Calculated properties

DFT-r2SCAN run on Ba3ZrO5 (P63/mmc) finished: density = 5.73 g/cm³, energy above competing phases = 300 meV/atom, cohesive energy = 5.83 eV/atom
r2SCANh run on Fe2Mn2Zn4Sm4Ba4O21 (P-4m2) finished: density = 6.99 g/cm³
DFT-r2SCAN run on Co2MnO6H (P1) finished: density = 4.66 g/cm³, energy above competing phases = 62 meV/atom, cohesive energy = 4.58 eV/atom
DFT-r2SCAN run on NiCo3Y4 (Cc) finished: density = 5.93 g/cm³, energy above competing phases = 38 meV/atom, cohesive energy = 4.56 eV/atom, states at Fermi level = 0.46 per eV per atom
r2SCAN+rVV10 run on tetragonal InTlTe2 finished: density = 7.27 g/cm³, energy above competing phases = -78 meV/atom, cohesive energy = 2.98 eV/atom
DFT-r2SCAN run on Sc2SrSiO6 (P4/nmm) finished: density = 4.65 g/cm³, energy above competing phases = 323 meV/atom, cohesive energy = 6.40 eV/atom
DFT-r2SCAN run on Ni2Au (P2/c) finished: density = 13.43 g/cm³, energy above competing phases = 38 meV/atom, cohesive energy = 4.20 eV/atom, states at Fermi level = 0.74 per eV per atom
DFT-r2SCAN run on WHfO4 (P2_1/c), nonmagnetic calculation finished: density = 10.11 g/cm³, cohesive energy = 7.21 eV/atom, states at Fermi level = 0.068 per eV per atom
r2SCAN+rVV10 run on Mg3O2Se (P6_3/mcm) finished: density = 2.88 g/cm³, energy above competing phases = 347 meV/atom, cohesive energy = 4.47 eV/atom
DFT-r2SCAN run on Pd5B (P2_1/c) finished: density = 10.86 g/cm³, energy above competing phases = -3 meV/atom, cohesive energy = 4.68 eV/atom, states at Fermi level = 0.31 per eV per atom
DFT-r2SCAN run on Fe2YGeC (Cmcm) finished: density = 6.67 g/cm³, energy above competing phases = 33 meV/atom, cohesive energy = 5.36 eV/atom, states at Fermi level = 0.26 per eV per atom
r2SCAN+rVV10 run on MgYLaO4 (P2_1/m) finished: density = 5.42 g/cm³, energy above competing phases = 47 meV/atom, cohesive energy = 6.67 eV/atom